Calculated properties

At the PET-OMat-S (machine-learned potential) level, rhombohedral In4PSb3 (space group R3m) shows a volume per atom of 34 Å³/atom. At the HSE06 level, AgCd2AlSe4 (space group Cm) (+3% uniaxial strain along [100]) shows a volume per atom of 27 Å³/atom.